Compound  Symmetry  Method  Remark  Mixing energy relative to Cr and Fe in the Im-3m structure [meV per atom]
CrFe3  No. 225  DFT-r2SCAN  doubtful: it includes the strain energy of another functional's geometry  83.68
Cr3Fe  Fm-3m  MEAM (force field)  not the ground state  80.94
B2 CrFe  -  DFT-PBEsol  doubtful: it includes the strain energy of another functional's geometry  172.8